Simulation summary

V2Pd8Zn [C2/m] | r2SCAN | magnitude of e²qQ/h at the Zn site: 5.54 MHz | Zn NQR frequency ν$_{NQR}$ (highest line): 1.66 MHz
Cu$_{4}$Ni$_{2}$Ca [I4/mmm] | r2SCAN | magnitude of e²qQ/h at the Ni site: 0.681 MHz | Ni NQR frequency ν$_{NQR}$ (highest line): 0.340 MHz | zz component of the Cu electric-field-gradient tensor in its principal axis system: 4.50 ×10²¹ V/m² | EFG asymmetry (Cu): 0.93 | magnitude of e²qQ/h at the Cu site: 23.9 MHz | Cu NQR frequency ν$_{NQR}$ (highest line): 13.6 MHz
HfCs$_{4}$Se$_{4}$ [I$\bar{4}$2m] | r2SCAN+rVV10 | magnitude of e²qQ/h at the Hf site: 100 MHz | Hf NQR frequency ν$_{NQR}$ (highest line): 21.5 MHz | zz component of the Se electric-field-gradient tensor in its principal axis system: 0.34 ×10²¹ V/m² | EFG asymmetry (Se): 0.78
Ba3Zn2As2P2 [C2/m] | r2SCAN+rVV10 | magnitude of e²qQ/h at the As site: 205 MHz | As NQR frequency ν$_{NQR}$ (highest line): 109 MHz | zz component of the P electric-field-gradient tensor in its principal axis system: 2.90 ×10²¹ V/m² | EFG asymmetry (P): 0.31
CsCuCdS2 [Cmme] | r2SCAN+rVV10 | magnitude of e²qQ/h at the Cu site: 59.9 MHz | Cu NQR frequency ν$_{NQR}$ (highest line): 30.4 MHz | zz component of the Cd electric-field-gradient tensor in its principal axis system: 2.72 ×10²¹ V/m² | EFG asymmetry (Cd): 0.30 | zz component of the S electric-field-gradient tensor in its principal axis system: 1.87 ×10²¹ V/m² | EFG asymmetry (S): 0.41
Sc$_{2}$BaSb$_{2}$ [I4/mmm] | r2SCAN+rVV10 | magnitude of e²qQ/h at the Sc site: 11.6 MHz | Sc NQR frequency ν$_{NQR}$ (highest line): 2.49 MHz | zz component of the Sb electric-field-gradient tensor in its principal axis system: 8.06 ×10²¹ V/m² | EFG asymmetry (Sb): 0.00 | magnitude of e²qQ/h at the Sb site: 106 MHz | Sb NQR frequency ν$_{NQR}$ (highest line): 31.7 MHz
Zn$_{2}$Ni$_{2}$La$_{3}$ [C2/m] | r2SCAN | magnitude of e²qQ/h at the Zn site: 17.3 MHz | Zn NQR frequency ν$_{NQR}$ (highest line): 4.90 MHz
ScBi$_{2}$Ba$_{3}$O$_{9}$ [P$\bar{3}$m1] | r2SCAN | magnitude of e²qQ/h at the Sc site: 2.85 MHz | Sc NQR frequency ν$_{NQR}$ (highest line): 0.610 MHz
C11H11CaNO7 [P-1] | r2SCAN+rVV10 | magnitude of e²qQ/h at the N site: 3.52 MHz | N NQR frequency ν$_{NQR}$ (highest line): 2.73 MHz
Hf3NiRh2Al3 [P-62m] | r2SCAN | magnitude of e²qQ/h at the Al site: 3.70 MHz | Al NQR frequency ν$_{NQR}$ (highest line): 1.05 MHz
Sc2NbCo2 [Immm] | r2SCAN | magnitude of e²qQ/h at the Nb site: 62.6 MHz | Nb NQR frequency ν$_{NQR}$ (highest line): 9.75 MHz | zz component of the Co electric-field-gradient tensor in its principal axis system: 0.64 ×10²¹ V/m² | EFG asymmetry (Co): 0.82 | magnitude of e²qQ/h at the Co site: 6.48 MHz | Co NQR frequency ν$_{NQR}$ (highest line): 1.29 MHz
BaAsN [C2/m] | r2SCAN+rVV10 | magnitude of e²qQ/h at the As site: 211 MHz | As NQR frequency ν$_{NQR}$ (highest line): 110 MHz | zz component of the N electric-field-gradient tensor in its principal axis system: 7.13 ×10²¹ V/m² | EFG asymmetry (N): 0.54 | magnitude of e²qQ/h at the N site: 3.52 MHz | N NQR frequency ν$_{NQR}$ (highest line): 3.12 MHz
Cs2KTlSb2 [Ibam] | r2SCAN+rVV10 | magnitude of e²qQ/h at the Sb site: 428 MHz | Sb NQR frequency ν$_{NQR}$ (highest line): 128 MHz
ZnKSb [P6$_{3}$/mmc] | r2SCAN+rVV10 | magnitude of e²qQ/h at the Zn site: 33.2 MHz | Zn NQR frequency ν$_{NQR}$ (highest line): 9.95 MHz | zz component of the Sb electric-field-gradient tensor in its principal axis system: -11.3 ×10²¹ V/m² | EFG asymmetry (Sb): 0.00 | magnitude of e²qQ/h at the Sb site: 148 MHz | Sb NQR frequency ν$_{NQR}$ (highest line): 44.3 MHz
lithium chlorite (LiClO$_{2}$) [P4$_{2}$/ncm] | r2SCAN+rVV10 | magnitude of e²qQ/h at the Cl site: 106 MHz | Cl NQR frequency ν$_{NQR}$ (highest line): 54.9 MHz | zz component of the O electric-field-gradient tensor in its principal axis system: 24.2 ×10²¹ V/m² | EFG asymmetry (O): 0.33 | magnitude of e²qQ/h at the O site: 15.0 MHz | O NQR frequency ν$_{NQR}$ (highest line): 4.40 MHz
Tc3Ru [P63/mmc] | r2SCAN | magnitude of e²qQ/h at the Ru site: 6.62 MHz | Ru NQR frequency ν$_{NQR}$ (highest line): 1.99 MHz